Calculated properties

Formula	Space group	Case	Functional	Remark	Result
indium zinc oxide (amorphous, 5 In per 1 Zn)	-	Zn atom (bonded to 4 O; 3.85 Å from the defect) at interstitial H (charge -1; as a hydroxyl; nearest metals Zn at 2.5 Å, In at 2.6 Å, In at 2.9 Å, In at 2.9 Å and In at 3.0 Å)	r2SCAN	not checked against measurements; a learned potential made the glass; it may ionize in a larger cell; metals trap two of the electrons, and in HSE06 such forms are almost never as stable as charge +1; without the cell's charged background, about 0.2 eV higher per unit of positive charge; with the core hole its sign may differ	initial-state Zn 1s binding-energy shift (relative to its element's mean in the defect-free film) -0.35 eV; initial-state Zn 1s binding-energy shift (relative to the same atom without the defect) -0.06 eV
gaseous La(iPrCp)2	-	name: bis(isopropylcyclopentadienyl)lanthanum	binary-encounter-Bethe (BEB) theory on G0W0 levels//ωB97X-D3(BJ)	not checked against measurements	peak total electron-impact ionization cross section 51.2 Å²; electron energy at the peak of the ionization cross section 66 eV
amorphous SiO₂ surface with 1.4 free OH/nm²	-	etch step (*O)3Si(OH) + HF(g) + H2O(g) → (*O)3SiF + H2O(g) + H2O(g) (HF replacing OH, with H2O as the proton's relay), Si site with initial Si-O bond lengths of 1.62, 1.63, 1.65 and 1.66 Å, cleavage of the 1.62 Å bond, 1.45 nm² surface cell	r2SCAN+rVV10	this method missed its lab check on barriers; one patch of a glass that a learned potential made; one site of one small amorphous model; the surface is metastable, as it has a lower form	activation barrier (from the adsorbed state) 0.61 eV; transition-state energy (relative to the separated reactants) -0.73 eV; reverse barrier (from the adsorbed products) 0.47 eV; overall barrier (largest rise from any state to a later one, desorption included) 0.94 eV
WC	P-6m2	randomly placed Ti atoms on W sites, 2.9 per 100 lattice sites, or 6% of the W sites, atoms at rest, averaged over directions	LDA + Kubo-Greenwood on PBEsol geometries	the extrapolation to zero broadening is over 20% unsure	residual resistivity 32.5 μΩ cm; residual resistivity per defect concentration 11 μΩ cm per % of sites
bare Cu₂O(111) surface	-	O atom (in C5HF6O2; bonded to C, and to Cu of the surface; one of 2 alike) of reacted hexafluoroacetylacetone (enol) (split into C5HF6O2 (on Cu) and H (on O)), adsorbate coverage of 0.81 per nm²	r2SCAN ΔSCF on r2SCAN+rVV10 geometries	its lab check passed, but had no case like this; another termination may be more stable; the surface is metastable, as it has a lower form; includes a rearrangement of the slab; other products may be lower	initial-state part of the O 1s shift (relative to the substrate's own line) 0.62 eV
bare anatase TiO2(101)	-	B atom (bonded to 3 F, and to O of the surface) of intact adsorbed BF3, coverage 0.86 per nm²	r2SCAN on r2SCAN+rVV10 geometries	-	Bader charge of B (ground state) 2.46 e; Bader charge of B (with the core hole, counting its charge) 2.31 e; adsorbate's gain of Bader electrons with the core hole (which overstates the charge transfer) 0.45
a Ga vacancy near the interface of Si3N4 on the polar faces of Al0.25Ga0.75N	-	3.2 Å into the Al0.25Ga0.75N from interface 1, the metal face, (0001), of Al0.25Ga0.75N against Si3N4, at a site bonded to 4 N	r2SCAN	one site in one model; a metastable level in HSE06; the defect moves or rebonds away from this site; includes a wider rearrangement of the stack; a broken-symmetry spin state; the same calculation in HSE06 missed its lab check	transition level above valence band of Al0.25Ga0.75N (+2/+1) 0.41 eV
Ru(0001) slab with H adatoms in threefold fcc sites at full monolayer coverage	-	N atom (in C8H22N2Si; bonded to 2 H, C and Si) of reacted SiH2(NHtBu)2 (turned into C8H23N2Si (with H from the slab, on Ru)), adsorbate coverage of 0.63 per nm²	PBEsol ΔSCF on r2SCAN+rVV10 geometries	its lab check passed, but had no case like this; other products may be lower	core-level N 1s binding energy (from the Fermi level, calibrated to one measured line) 400.81 eV
B(OH)₂-OSi(OH)₃ + H₃O⁺ acid hydrolysis reaction in water (B-O cleavage, borosilicate glass cluster model)	-	explicit solvation by 4 further H2O, 1 mol dm⁻³ etchant, by an associative mechanism	ωB97M-V/C-PCM//B3LYP-D4	this method missed its lab check; in ωB97M-V/SMD it lies below a neighboring minimum, so is no barrier from that side; probably too high, as the hydronium must stay beside the bond	Gibbs energy of the second transition state relative to the separated reactants (H transfer, 25 °C) 65.3 kJ/mol
a-InGaZnO (In:Ga:Zn = 1:3:6)	-	O atom (bonded to 4 Zn; 2.75 Å from the defect) at an O vacancy with one H 2.5 Å away (charge -1; as H on metal; the missing O was bonded to 1 Ga and 2 Zn; the metals nearest to the vacant site are Zn at 1.3 Å, Ga at 1.7 Å, Ga at 2.8 Å, Zn at 2.9 Å and Zn at 3.4 Å)	r2SCAN	such values missed their lab check; a learned potential made the glass; metals trap two of the electrons, and in HSE06 such forms are almost never as stable as charge +1	quadrupole coupling C_Q of ¹⁷O 2.81 MHz; field-gradient asymmetry η 0.86
loss of one Cl atom from adsorbed SiH₂Cl to the Si/Ti-terminated Ti₅Si₃(0001) surface, leaving SiH₂* and Cl*	-	-	rev-vdW-DF2	the program warned about an electronic state; the barrier may be too low, as DFT didn't follow the whole path	Si-Cl distance in the transition state (breaking bond) 2.87 Å; magnitude of the transition state's imaginary frequency (rigid slab) 82 cm-1; net Bader charge on the adsorbate in the transition state -1.15 e; zero-point correction to the forward barrier -0.01 eV
4H-SiC	P6₃mc	Ti_Si–O_C pair, most stable configuration of each charge state	HSE06	not checked against measurements	lowest principal value of the elastic dipole (positive if it expands the crystal) (charge +1, Fermi level at the valence band top) -4.0 eV; middle principal value of the elastic dipole (positive if it expands the crystal) (charge +1, Fermi level at the valence band top) 8.4 eV; highest principal value of the elastic dipole (positive if it expands the crystal) (charge +1, Fermi level at the valence band top) 12.8 eV
Al(C2H5)3 adsorbed on Al/Sc-terminated Al3Sc(111) precovered with 2.5 (MeCp) per nm²	-	in-plane cell area 2.03 nm²	optB88-vdW//rev-vdW-DF2	the same calculation in rev-vdW-DF2 missed its lab check on clean surfaces; the surface itself rearranges; may include a further rebuilding of the surface	adsorption energy (negative if bound) -1.07 eV
a-InGaZnO (In:Ga:Zn = 2:1:1)	-	O atom (bonded to 3 In and 1 Ga; 3.95 Å from the defect) at interstitial H (charge -1; as a hydroxyl; nearest metals Zn at 2.6 Å, Ga at 2.7 Å, In at 2.7 Å, In at 2.7 Å and Zn at 3.1 Å)	r2SCAN	not checked against measurements; a learned potential made the glass; it may ionize in a larger cell; metals trap two of the electrons, and in HSE06 such forms are almost never as stable as charge +1; without the cell's charged background, about 0.2 eV higher per unit of positive charge; with the core hole its sign may differ	initial-state O 1s binding-energy shift (relative to its element's mean in the defect-free film) 0.10 eV; initial-state O 1s binding-energy shift (relative to the same atom without the defect) -0.02 eV
indium gallium oxide (amorphous, 1 In per 1 Ga)	-	O atom (neighbours In at 2.03 Å (which has 5 O), In at 2.04 Å (6 O), In at 2.10 Å (6 O)), pristine, quenched model 7, 1 eV broadening, energies calibrated against the measured ZnO peak	r2SCAN with a full core hole	such values missed their lab check; a learned potential made the glass	onset of the O K-edge absorption (where the cross-section reaches 0.25 Mb) 531.70 eV; centroid of the O K-edge absorption (over 528 to 548 eV) 538.57 eV; peak energy of the O K-edge absorption (1st of 2 peaks) 533.5 eV; peak energy of the O K-edge absorption (2nd of 2 peaks) 539.2 eV
amorphous Ga2O3	-	reaction Ga-O + HBr → Ga-Br + H-O of one molecule with one Ga-O bond, at one 2.01 Å bond picked as typical, with the attacked Ga bonded to 6 O, and the leaving O to 3 Ga at angles of 112° and 136° to the bond	r2SCAN on r2SCAN+rVV10 geometries	the same calculation in r2SCAN+rVV10 missed its lab check on reaction energies; a learned potential made the glass; other bonds change too; the search is unsure in glasses with a metal; the molecule falls apart with no barrier; includes a lasting rearrangement of the glass	reaction energy (from the free gas and the empty glass, negative if favourable) 2.32 eV
a 3-atom Ni cluster on bare Ge(100), with buckled dimers (p(2×2))	-	lowest form found, including any reaction with the surface	r2SCAN+rVV10	this method missed its lab check; an atom lies within the surface; it reacts with the surface, and a lower structure may well be missing	binding energy per atom against isolated adatoms (positive if bound) -0.39 eV; energy per atom relative to the bulk metal 0.44 eV
SiH3(NMe2) adsorbed on hydroxylated monoclinic ZrO2(-111), with 2.3 terminal OH, 2.3 bridging OH and 2.3 H2O per nm²	-	coverage 0.75 per nm², intact	r2SCAN+rVV10	not checked against measurements	adsorption energy (negative if bound) -1.03 eV
ordered Hf₀.₅Zr₀.₅O₂	Pc	Fe_Hf center, total magnetic moment 5 μB for q = +1 and 6 μB for q = 0	HSE06	the same atoms are lower as another defect; the spin is unsure; the host itself traps this carrier about as well	transition level above valence band (+1/0) 0.66 eV; transition level below conduction band (+1/0) 4.96 eV
otherwise H-covered Si(001)-2×1	-	gain peak (mostly the scissor of BH2 bonded to two Si) in the infrared difference spectrum (after less before, reacting groups only, field normal to the surface, 20 cm-1 line width) of the step BH3(g) → BH2* + H* (at neighbouring atoms of two dimers in one row (bare Si and bare Si)), 2.4 nm² cell	r2SCAN+rVV10	not checked against measurements; the product may have lower forms	infrared intensity gained (per cell, as that of one line of the same height) 7.0 km/mol
Dy2O3	Ia-3	Cd on Dy's site, on the 8a site with 6 O neighbours at a mean 2.28 Å, with the pure elements as reservoirs	rev-vdW-DF2 with HSE06 band edges	the guest's 4f shell is frozen; not checked against measurements	formation energy with Fermi level in mid gap 6.50 eV; most stable charge with Fermi level in mid gap -1 e
one rhodium atom replacing silicon 4.2 Å into CsCl-type RuSi from the (110) facet terminated by ruthenium and silicon	-	-	r2SCAN+rVV10 on rescaled rev-vdW-DF2 geometries	the same calculation in rev-vdW-DF2 missed its lab check on pure metals	substitution energy (Rh taken from solid Rh, Si returned to solid Si) 2.32 eV
alpha-Al2O3	R-3c	Ga on Al's site next to interstitial H, charge 0, spin 1/2, about C3 symmetry, nucleus: Al with 6 O at 1.85 to 1.98 Å, 3.67 Å from the atom with the most spin, mean of 3 alike, the higher in isotropic coupling's size of 2 such	HSE06	this charge is never the stable one	quadrupole coupling eQVzz/h of ²⁷Al 2.21 MHz; field-gradient asymmetry η 0.36; net spin on the atom (in its Voronoi cell) 0.002 electrons; net s spin on the atom (in its PAW sphere) 0.001 electrons; net p spin on the atom (in its PAW sphere) 0.001 electrons
gallium zinc oxide (amorphous, 1 Ga per 5 Zn)	-	O atom (bonded to 4 Zn; 2.88 Å from the defect) at an O vacancy holding two H (charge +2; as one H on metal and a hydroxyl; the missing O was bonded to 2 Ga and 1 Zn; nearest metals Ga at 1.7 Å, Zn at 2.0 Å, Ga at 2.9 Å, Zn at 3.0 Å and Ga at 3.3 Å)	HSE06 on r2SCAN geometries	such values missed their lab check; a learned potential made the glass	quadrupole coupling C_Q of ¹⁷O 2.59 MHz
a-InGaZnO (In:Ga:Zn = 3:2:1)	-	O atom (bonded to 2 In and 1 Ga; 2.43 Å from the defect) at an O vacancy holding two H (charge 0; as two H on metals; the missing O was bonded to 2 In and 2 Ga; nearest metals Ga at 1.6 Å, Ga at 1.9 Å, In at 2.9 Å, In at 3.4 Å and In at 3.5 Å)	r2SCAN	such values missed their lab check; a learned potential made the glass; includes a lasting rearrangement of the glass	quadrupole coupling C_Q of ¹⁷O 5.86 MHz; field-gradient asymmetry η 0.20
F_O defect in amorphous InGaZnO₄	-	O site with Zn–O = 1.91 Å and In–O = 2.16, 2.16, 2.29 Å before defect formation	DD-PBE0	a learned potential made the glass; not checked against measurements; one site in one model	Fermi level, counted upwards from the conduction band minimum, at which the ion takes two electrons and parts into a neutral O vacancy and a distant ion (charge +1) 0.32 eV
Ge dangling bond (Ge_3≡Ge•) with added Cl near the Al₂O₃/Ge(001) interface	-	depth 0.3 Å in the Ge, upper (001) face against Al₂O₃, interface 1	HISS	one site in one model; shallow levels aren't counted; a lower structure may be missing; the passivant also bonds to other atoms	stable charge across the gap of Ge 0.00 e
the reaction cyclo[C(CH2CH3)CH2CH2CH2CH]* → cyclo[C(CH2CH3)CH2CH2CHCH]* + H* on Al/Ru-terminated RuAl(110)	-	-	harmonic transition-state theory on optB88-vdW//rev-vdW-DF2	the same calculation in rev-vdW-DF2 missed its lab check on barriers	log10 of the forward rate constant in s⁻¹ (200 °C) 9.7; log10 of the forward rate constant in s⁻¹ (300 °C) 10.3; log10 of the forward rate constant in s⁻¹ (400 °C) 10.8; log10 of the backward rate constant in s⁻¹ (300 °C, per site at unit coverages) 6.7; log10 of the reaction probability per collision from the gas (300 °C) 0.0
HfC	Fm-3m	Cd migration by the vacancy mechanism, on Hf's site, paired with a vacancy of Hf	r2SCAN	this method missed its lab check; a lower resting form isn't counted; a lower path may be missing	activation energy of diffusion at a fixed vacancy concentration 2.00 eV
polar orthorhombic (Pca21) HfO₂ with Sc on 6.25% of the cation sites and compensating vacancies on 1.56% of the O sites	-	on a (001) polar-phase template at -2% epitaxial strain, in its own energetically favored orientation, one Hf₃₀Sc₂O₆₃ quasirandom configuration	HSE06 on r2SCAN+rVV10 geometries	not checked against measurements	theoretical band gap (counting any defect levels) 5.09 eV
the third transition state in the aqueous cleavage of the Si-O bond of Si(OH)3-OAs(OH)2 (a cluster model of arsenic-doped oxide) by two HF	-	3 further explicit waters, etchant at 1 mol/L, its parts already together, associative path; at this point: Si-O breaks	ωB97M-V/SMD//B3LYP-D4	-	Si-O Wiberg bond order (bond to the leaving group) 0.27; intrinsic atomic orbital charge on the central Si 1.92 e; intrinsic atomic orbital charge on the leaving O -0.80 e
Al(Me-amd)I adsorbed on Al-terminated NiAl(100)	-	Me-amd: N,N'-dimethylacetamidinate	RPBE//rev-vdW-DF2	the same calculation in rev-vdW-DF2 missed its lab check; some starts fell apart, so it may be short-lived	formation energy (against Al(s), CH4(g), NH3(g), HI(g) and H2(g)) 2.00 eV